Calculations on Mn3Fe (Immm) (j: 0.9, double counting: fixed, bands: r2scan, kelvin: 600) with r2SCAN+DMFT at 600 K with J = 0.9 eV and a fixed double counting yield a resistivity's change with a tenth of the assumed scattering rate of 4 %, a paramagnet's power factor at 600 K by DMFT of 0.0 μW/(cm K²) and a paramagnet's electronic thermal conductivity at 600 K by DMFT of 12.6 W/(m K).
With r²SCAN, we obtain for Ti5N2 (C2/c) a net magnetic moment of 0.00 μB per atom.
With Boltzmann equation in r2SCAN+U, we obtain for FeAs2O6 (P-31m) (remark: without scattering by spins) a ratio of the best direction's lattice thermal conductivity to the worst's at 300 K by the Boltzmann equation in r2SCAN+U of 2.37, a lattice thermal conductivity in r2SCAN+U at 300 K in the worst direction of 9.29 W/(m K) and a mean lattice thermal conductivity at 300 K by the Boltzmann equation in r2SCAN+U of 17.32 W/(m K).
With Boltzmann equation in PET-MAD, on a structure that the potential relaxed and DFT didn't, we obtain for Mg2GaAsN4 (Pmn21) (temperature: 300) a share of the lattice thermal conductivity that is tunnelling between modes at 300 K by the Boltzmann equation in a learned potential of 0.35 %, a share of the heat-carrying phonons' scattering that is by four-phonon collisions at 300 K by the Boltzmann equation in a learned potential of 2.1 %, a free path beyond which half of the heat is carried at 300 K by the Boltzmann equation in a learned potential of 282.2 nm, a lattice thermal conductivity along a at 300 K by the Boltzmann equation in a learned potential of 67.00 W/(m K), a lattice thermal conductivity along b at 300 K by the Boltzmann equation in a learned potential of 47.36 W/(m K) and a lattice thermal conductivity along c at 300 K by the Boltzmann equation in a learned potential of 66.34 W/(m K).
Calculations on TlSn2Te3 (Immm) with r2SCAN+rVV10 yield a calculated band gap of 0.00 eV.
With G₀W₀@r2SCAN, with spin-orbit coupling where it matters, at 300 K, we obtain for Hg2ZnS3 (Cmc21) (start: r²SCAN, carriers: electrons) a density-of-states mass of the electrons by G0W0 of 0.12 mₑ.
With r²SCAN, we obtain for the (01-15) surface of Pr4N3 (R-3m) a surface energy of 0.91 J/m².
Calculations on Mg2Tl (P-62m) with r²SCAN yield a formation energy of -0.06 eV per atom.